{"formula": "monoclinic ordered SnSe0.25S0.25Te0.5", "sg": "Pm", "xc": "PBEsol", "harmonic mean of the directional hole effective masses [mₑ]": 0.207, "shear modulus (VRH average) [GPa]": 19.42, "Hill Young's modulus E_H [GPa]": 48.64, "maximum phonon frequency at Γ (simulation cell) [1/cm]": 251.6, "mixing energy relative to Sn2STe and Sn2SeTe in the Pmc21 structure [meV atom⁻¹]": 0.366, "VRH Poisson's ratio": 0.252}
{"formula": "Al2 Ca1 Zn2", "case": "(100) surface slab, about 8 Å thick, with Ga for the outermost Al", "xc": "SOGGA", "E_vac − E_F [eV]": 3.8}
{"formula": "monoclinic Co2 Ni5 Pd1 Pt1", "sg": "Cm", "xc": "EAM (force field)", "bulk modulus K [GPa]": 187}
{"formula": "Mo3S3Se2Te", "sg": "P3m1", "xc": "r²SCAN+D3(BJ)", "unit-cell edge length a [Å]": 3.272, "c-axis lattice parameter [Å]": 19.26}
{"formula": "cation-ordered rock-salt lithium orthoniobate", "case": "Mn(Li), 1 in 12", "xc": "GW (G0W0@r²SCAN)", "remark": "doubtful", "theoretical largest spacing between adjacent energy levels near the Fermi level [eV]": 1.865}
{"formula": "tetragonal Al1 Au1 Cu1 In1 Te4", "sg": "I-4", "xc": "r2SCAN", "E_f [eV atom⁻¹]": -0.4}
{"formula": "trigonal B6 Nb1 Ta2", "sg": "P-31m", "case": "V(Ta)^{0}, 27-atom cell, from the pure elements", "xc": "PET-OMat-S (machine-learned potential)", "formation enthalpy [eV]": 1.5}
{"formula": "Al2SiS", "sg": "I-42d", "case": "Sn substituting for Al, 1 in 32", "xc": "r2SCAN", "theoretical largest spacing between adjacent energy levels near the Fermi level [eV]": 1.034, "theoretical gap between the highest occupied and lowest unoccupied levels [eV]": 0.000}
{"formula": "Ag2 Br6 Tc1", "case": "two-dimensional structure", "xc": "MS-B86bl", "E_vac − E_F [eV]": 5.7}
{"formula": "tetragonal Ag4 Hf1 Sc1(110) surface", "sg": "P4/mmm", "case": "9.9 Å film", "xc": "r2SCAN", "electronic DOS in a window of about ±0.2 eV centered on the Fermi energy [states/eV per atom]": 0.659}
{"formula": "Cs2Ni3Te4", "sg": "Fmmm", "case": "(110) surface, 11.4 Å film", "xc": "PET-OMat-S (machine-learned potential)", "specific surface energy [J m-2]": 0.5}
{"formula": "orthorhombic B1 Pd2", "sg": "Pnnm", "case": "Li(Pd), 1 in 16", "xc": "r2SCAN", "substitution energy E_sub [eV]": 0.4}
{"formula": "rhombohedral Co4 Pd1(11-20) surface", "sg": "R-3m", "case": "5.1 Å film", "xc": "PBEsol", "specific surface energy [J m-2]": 2.4}
{"formula": "monoclinic As2 Ga2 In1 Sb1(010) surface", "sg": "Cm", "case": "4.2 Å film", "xc": "PBEsol", "electron affinity χ [eV]": 3.7}
{"formula": "PtPdSi2", "sg": "Pmc21", "case": "(010) surface, 12.0 Å film", "xc": "r2SCAN", "specific surface energy [J m-2]": 2.1}
{"formula": "triclinic Li1 Na3 O5 W1(110) surface", "sg": "P-1", "case": "8.7 Å film", "xc": "HSE06", "IP [eV]": 6.0}
{"formula": "monoclinic Ga4 Pd1 Sc1", "sg": "P2_1/m", "case": "V(Pd)^{0}, 24-atom cell, from the pure elements", "xc": "PBEsol", "formation enthalpy [eV]": 1.6}
{"formula": "C40 chromium disilicide", "case": "Fe(Si), 1 in 18", "xc": "r2SCAN", "unit-cell edge length a [Å]": 4.392, "c-axis lattice parameter [Å]": 6.299, "average distance from the dopant site to its 10 nearest neighbors [Å]": 2.504, "atomic volume change ΔΩ/Ω_0 [%]": 0.825}
{"formula": "hexagonal Mo1 Nb1 Se2 Te2", "sg": "P-6m2", "xc": "r²SCAN+rVV10", "unit-cell edge length a [Å]": 3.504, "c-axis lattice parameter [Å]": 13.48}
{"formula": "tetragonal Mg2 Rh1", "sg": "I4/mmm", "case": "V(Mg)^{0}, 27-atom cell, Mg-rich", "xc": "PET-OMat-S (machine-learned potential)", "formation enthalpy [eV]": 2.1}
{"formula": "rhombohedral lithium azide(11-20) surface", "sg": "R-3m", "case": "9.7 Å film", "xc": "PBEsol+D3(BJ)", "electron affinity χ [eV]": 2.4}
{"formula": "AgSnCrSe3", "sg": "Cmcm", "case": "(110) surface, 10.8 Å film", "xc": "r2SCAN", "theoretical band gap E_g [eV]": 0.0}
{"formula": "tetragonal Ge1 Mn2 Si1 Y1(100) surface", "sg": "I4mm", "case": "7.7 Å film", "xc": "PBEsol", "specific surface energy [J m-2]": 2.1}
{"formula": "orthorhombic Mn2 Re1 Ta4 W1", "sg": "Pmm2", "xc": "PBEsol", "v_L (polycrystal) [km/s]": 5.074, "S-wave velocity of the polycrystalline material [km/s]": 2.679, "Debye temperature from elastic constants [K]": 360.4}
{"formula": "tetragonal Al1 Pd2 Y2(101) surface", "sg": "P4/mbm", "case": "11.7 Å film", "xc": "PBEsol", "E_vac − E_F [eV]": 3.3}
{"formula": "ScZr3In3", "sg": "P63/m", "case": "(0001) surface, 12.2 Å film", "xc": "r2SCAN", "E_vac − E_F [eV]": 3.9}
{"formula": "Mg2LaSi2", "sg": "P4/mmm", "case": "neutral Si vacancy, 40-atom cell", "xc": "r2SCAN", "electronic DOS in a window of about ±0.4 eV centered on the Fermi energy [states/eV per atom]": 0.312}
{"formula": "trigonal ordered Mg0.5Cd0.25Zn0.25S", "sg": "P3m1", "case": "Al(Cd) (site 2 of 2), 1 in 6", "xc": "r2SCAN", "unit-cell edge length a [Å]": 3.990, "c-axis lattice parameter [Å]": 26.09, "average distance from the dopant site to its 4 nearest neighbors [Å]": 2.287, "atomic volume change ΔΩ/Ω_0 [%]": -0.201}
{"formula": "I1 Sc1 Te1", "case": "Bi(Te) in a sheet, 1 in 12", "xc": "r2SCAN", "E_vac − E_F [eV]": 5.4}
{"formula": "trirutile-type lithium hexafluorotitanate", "xc": "evGW@r²SCAN", "theoretical largest spacing between adjacent energy levels near the Fermi level [eV]": 11.41, "theoretical gap between the highest occupied and lowest unoccupied levels [eV]": 11.41}
{"formula": "tetragonal zinc tantalate(001) surface", "sg": "P4_2/mnm", "case": "4.6 Å film", "xc": "OFR2", "electron affinity χ [eV]": 6.9}
{"formula": "omega-phase titanium", "case": "Re(Ti) (11-fold site), 1 in 36", "xc": "HSE06", "electronic DOS in a window of about ±0.4 eV centered on the Fermi energy [states/eV per atom]": 0.637}